Computed values

crystal  system  method  remark  result
C2/m TaAs2(100) on Pnma GdAlO3(100)  -  r2SCAN+rVV10 with HSE06 band edges  this method failed a lab check: a barrier's change between two metals on one substrate; 4f levels left out  φBn 2.69 eV; φBp 4.15 eV
TiO₂ (110) [P4₂/mnm] contacted by CuSe₂ (101) [Pnnm]  -  r2SCAN+rVV10 with HSE06 band edges  this method failed a lab check: a barrier's change between two metals on one substrate  φBn 0.70 eV; φBp 2.67 eV
TaB on Ge(111)  -  r2SCAN with HSE06 band edges  this method failed its lab check  φBn 0.73 eV; φBp -0.08 eV
S substituting for Si at the TiSi(111)/Si(001) interface  sheet concentration of 1.12×10¹⁴ atoms/cm²  r2SCAN  a lone dopant may differ; an idealized interface; this method failed its lab check  electron Schottky barrier height 0.35 eV; p-type Schottky barrier height 0.43 eV
YGa₂/Cd₂SeTe (001) stack  -  r2SCAN with HSE06 band edges  this method failed its lab check  φBn -0.04 eV; φBp 1.13 eV
NiSi₂/O-terminated diamond (110) stack  -  r2SCAN with HSE06 band edges  this method failed its lab check  φBn 3.20 eV; φBp 2.10 eV
film of amorphous TiₓSi₁₋ₓO₂ (x = 0.7) on single-layer MoS₂  -  r2SCAN with hybrid band edges  a learned potential made the glass; this method failed its lab check  conduction-edge offset (barrier for electrons) 1.023 eV; valence-edge offset (barrier for holes) 2.79 eV
Pt(001) contact on GaN(0001) with Ga replaced by Be at the interface  sheet concentration of 1.42×10¹⁴ atoms/cm²  r2SCAN  the cell has a built-in field; a lone dopant may differ; an idealized interface; this method failed its lab check on Si and Ge  electron Schottky barrier height 1.65 eV; p-type Schottky barrier height 0.70 eV
Nb3In on Si(111)  -  r2SCAN with HSE06 band edges  this method failed its lab check  φBn 0.39 eV; φBp 0.73 eV
Ni₂Si/Si (111) stack, with Al segregated at the interface  -  r2SCAN with HSE06 band edges  this method failed its lab check  φBn 0.41 eV; φBp 0.70 eV
WS₂ (0001) [P6₃/mmc] contacted by La (0001) [P6₃/mmc]  -  r2SCAN+rVV10 with HSE06 band edges  this method failed a lab check: a barrier's change between two metals on one substrate  φBn 0.49 eV; φBp 1.01 eV
amorphous Ba0.7Al0.3O1.15 on GaN  -  r2SCAN with hybrid band edges  a learned potential made the glass; this method failed a lab check: barrier for electrons  conduction-edge offset (barrier for electrons) 1.307 eV